Simulation summary

H3PO4-mediated Si–N bond hydrolysis in SiF3–NHSi(CH3)3 (SiCN cluster model) in water, microsolvated by 3 extra waters, 1 mol/L etchant, associative route by r2SCAN-D4/SMD//B3LYP-D4 (remark: this method missed its lab check; ωB97M-V's Si-N barriers are far below those from measured etch rates) -> Gibbs free energy of activation ΔG‡ at 25 °C for the greatest climb from the reactants or any previously reached minimum 53.5 kJ mol⁻¹, log10 k (Eyring, per bond, k in s⁻¹, 25 °C, 1 M etchant) 3.4
silicon nitride wet-etch step in which two HF molecules cleave the Si-N bond of the model cluster Si(NHSiH3)F2-NHSiH3 in water, explicit solvation by 3 extra waters, 1 molar etchant in preassociated form, associative channel by LC-ωPBE-D3(BJ)/SMD//B3LYP-D4 (remark: this method missed its lab check; ωB97M-V's Si-N barriers are far below those from measured etch rates) -> Gibbs free energy of activation ΔG‡ at 25 °C for the greatest climb from the reactants or any previously reached minimum 48.6 kJ mol⁻¹, common logarithm of the transition-state theory (TST) rate per bond per second with 1 molar pre-associated etchant at 25 °C 4.3
wet-etch step in which aqueous NH2O⁻ breaks the Ge-Si bond of the SiGe cluster model GeH(OH)2-SiH3, microsolvated by 3 extra waters, 1 mol/L etchant, associative route by ωB97M-V/SMD//B3LYP-D4 (remark: this method missed its lab check; ωB97M-V's barriers for Ge and SiGe are far above those from measured etch rates) -> Gibbs free energy of activation ΔG‡ at 25 °C for the greatest climb from the reactants or any previously reached minimum 84.4 kJ mol⁻¹, log10 k (Eyring, per bond, k in s⁻¹, 25 °C, 1 M etchant) -2.0, log_10 of the per-bond second-order Eyring rate constant (M⁻¹ s⁻¹) at 25 °C in the dilute limit -2.0
aqueous HF2⁻ attack on the Si-H bond in SiH(CH3)2-H as a cluster model of hydrogen-rich SiC or SiCO, explicit solvation by 3 extra waters, 1 molar etchant, direct channel, not via an adduct by DLPNO-CCSD(T)/CBS//B3LYP-D4 plus ωB97M-V/SMD solvation (remark: this method missed its lab check) -> Gibbs free energy of activation ΔG‡ at 25 °C for the greatest climb from the reactants or any previously reached minimum 91.2 kJ mol⁻¹, log10 k (Eyring, per bond, k in s⁻¹, 25 °C, 1 M etchant) -3.2
wet-etch step in which aqueous OH⁻ breaks the Si-O bond of the SiO2 cluster model SiF3-OSiH3, 1 M etchant, 6 more waters treated explicitly, associative channel, distinct from the lowest-lying path found by PBE0-D3(BJ)/SMD//B3LYP-D4 (remark: this method missed its lab check; rough, as a constrained structure stands in for a saddle) -> Gibbs free energy of activation ΔG‡ at 25 °C for the greatest climb from the reactants or any previously reached minimum 52.0 kJ mol⁻¹
splitting of the silicon–hydrogen bond of Si(SiH3)3–H (a cluster mimicking silicon) by the F⁻ anion in water, microsolvated by 6 extra waters, 1 mol/L etchant, direct reaction without forming an adduct, not the most favorable path found by LC-ωPBE-D3(BJ)/SMD//B3LYP-D4 (remark: this method missed its lab check) -> Gibbs free energy of activation ΔG‡ at 25 °C for the greatest climb from the reactants or any previously reached minimum 121.6 kJ mol⁻¹
reaction of H3O⁺(aq) with the SiO2 model cluster Si(OH)F2-OSiH3 that hydrolyzes the Si–O bond, 1 further explicit water, [etchant] = 1 M, associative path, not the lowest found by r2SCAN-D4/SMD//B3LYP-D4 (remark: this method missed its lab check; with so few waters the barrier may be far off) -> Gibbs free energy of activation ΔG‡ at 25 °C for the greatest climb from the reactants or any previously reached minimum 106.0 kJ mol⁻¹
hydrolysis of the Si–O bond in SiF3-OHf(OH)3 (hafnium silicate cluster model) by water in aqueous solution, microsolvated by 3 additional waters, in pure water, associative channel by PBE0-D3(BJ)/SMD//B3LYP-D4 (remark: this method missed its lab check; the metal has fewer neighbors than in many solids, so may react far more easily than its film; the metal may hold too few waters; forms with a further bridge, which can be much lower, were left out) -> Gibbs free energy of activation ΔG‡ at 25 °C for the greatest climb from the reactants or any previously reached minimum 48.2 kJ mol⁻¹, decadic logarithm of the Eyring–Polanyi rate per bond in s⁻¹ at 25 °C in neat water 4.3
the aqueous cleavage of the Si-O bond of Si(OH)3-OH by H3PO4, 4 further explicit waters, etchant at 1 mol/L, associative path by LC-ωPBE-D3(BJ)/SMD//B3LYP-D4 (remark: this method missed its lab check) -> Gibbs free energy of activation ΔG‡ at 25 °C for the greatest climb from the reactants or any previously reached minimum 66.7 kJ mol⁻¹, log10 k (Eyring, per bond, k in s⁻¹, 25 °C, 1 M etchant) 1.1
H3PO4 attack on a WO2(OH)-OWO2OH cluster representing WO3 with W–O bond rupture in aqueous medium, 2 additional explicit waters, etchant concentration 1 mol/L, via initial coordination of the entering group to the metal by ωB97M-V/SMD//B3LYP-D4 (remark: this method missed its lab check; the metal has fewer neighbors than in many solids, so may react far more easily than its film; the metal may hold too few waters; ωB97M-V's barriers on metals are below measured ones; forms with a further bridge, which can be much lower, were left out) -> largest free energy barrier at 25 °C measured from the reactants or any preceding on- or off-pathway minimum 36.5 kJ mol⁻¹, log10 k (Eyring, per bond, k in s⁻¹, 25 °C, 1 M etchant) 6.4
the aqueous cleavage of the Ge-O bond of Ge(SiH3)3-OH (a cluster model of SiGe) by HCl, 3 further explicit waters, etchant at 1 mol/L, its parts already together, an alternative to the lowest path found, direct path with no adduct by ωB97M-V/C-PCM//B3LYP-D4 (remark: this method missed its lab check) -> Gibbs free energy of activation ΔG‡ at 25 °C for the greatest climb from the reactants or any previously reached minimum 19.5 kJ mol⁻¹
the aqueous cleavage of the Si-O bond of SiF3-OAl(OH)3⁻ (a cluster model of a silicate of Al) by HF2⁻, 3 further explicit waters, etchant at 1 mol/L, an alternative to the lowest path found, associative path by ωB97M-V/SMD//B3LYP-D4 (remark: this method missed its lab check; continuum solvation is poor at so high a charge; the metal has fewer neighbors than in many solids, so may react far more easily than its film; the metal may hold too few waters; forms with a further bridge, which can be much lower, were left out) -> Gibbs free energy of activation ΔG‡ at 25 °C for the greatest climb from the reactants or any previously reached minimum 50.8 kJ mol⁻¹
Al–N bond cleavage in Al(OH)F(H2O)-NHAl(OH)2(H2O) (a cluster model of AlN) by F⁻ in aqueous solution, 3 additional explicit waters, etchant concentration 1 mol/L, via initial coordination of the entering group to the metal by PBE0-D3(BJ)/SMD//B3LYP-D4 (remark: this method missed its lab check; the metal has fewer neighbors than in many solids, so may react far more easily than its film; the metal may hold too few waters; ωB97M-V's barriers on metals are below measured ones; forms with a further bridge, which can be much lower, were left out) -> Gibbs free energy of activation ΔG‡ at 25 °C for the greatest climb from the reactants or any previously reached minimum 41.3 kJ mol⁻¹, log10 k (Eyring, per bond, k in s⁻¹, 25 °C, 1 M etchant) 5.6
Si(CH3)(OH)2–OSiH3 + H3PO4 (aqueous Si–O cleavage, low-k organosilicate cluster model), 1 extra explicit H2O, 1 M etchant, associative mechanism by PBE0-D3(BJ)/SMD//B3LYP-D4 (remark: this method missed its lab check) -> Gibbs free energy of activation ΔG‡ at 25 °C for the greatest climb from the reactants or any previously reached minimum 90.6 kJ mol⁻¹, log10 k (Eyring, per bond, k in s⁻¹, 25 °C, 1 M etchant) -3.1
Si-O bond-breaking step in wet etching of low-k SiCOH (modeled by the Si(CH3)F2-OSiH3 cluster) by aqueous HF2⁻, microsolvated by 3 extra waters, 1 mol/L etchant, associative route by r2SCAN-D4/SMD//B3LYP-D4 (remark: this method missed its lab check; the vibrations don't confirm a saddle) -> Gibbs free energy of activation ΔG‡ at 25 °C for the greatest climb from the reactants or any previously reached minimum 46.1 kJ mol⁻¹, log10 k (Eyring, per bond, k in s⁻¹, 25 °C, 1 M etchant) 4.7
OH⁻ attack on the Si-C bond of Si(OH)-CH2 at one corner of cage Si4(CH2)6, the remaining corners capped with H, in water (cluster model of SiC), microsolvated by 3 extra waters, 1 mol/L etchant, associative route by LC-ωPBE-D3(BJ)/SMD//B3LYP-D4 (remark: this method missed its lab check) -> Gibbs free energy of activation ΔG‡ at 25 °C for the greatest climb from the reactants or any previously reached minimum 144.1 kJ mol⁻¹, log10 k (Eyring, per bond, k in s⁻¹, 25 °C, 1 M etchant) -12.4